LAK on r2SCAN geometries predicts that a Zn atom (bonded to 4 O; 3.32 Å from the defect) at an O vacancy holding two H (charge +2; as one H on metal and a hydroxyl; the missing O was bonded to 2 In and 1 Zn; nearest metals In at 2.0 Å, In at 2.3 Å, Zn at 2.7 Å, Ga at 3.4 Å and Ga at 3.6 Å) in amorphous InGaZnO₄ (remark: such values missed their lab check; a learned potential made the glass; the structure isn't a minimum in HSE06) has a ⁶⁷Zn quadrupolar coupling constant C_Q of -25.8 MHz.

HSE06 on r2SCAN geometries predicts that a Zn atom (bonded to 4 O; 3.83 Å from the defect) at an O vacancy holding one H (charge -1; as H on metal; the missing O was bonded to 1 In and 3 Zn; nearest metals Zn at 1.5 Å, Zn at 1.8 Å, In at 2.0 Å, Zn at 2.5 Å and Zn at 3.1 Å) in a-InZnO (In:Zn = 1:3) (remark: such values missed their lab check; a learned potential made the glass; it may ionize in a larger cell; metals trap two of the electrons, and in HSE06 such forms are almost never as stable as charge +1) has a ⁶⁷Zn quadrupolar coupling constant C_Q of 15.4 MHz.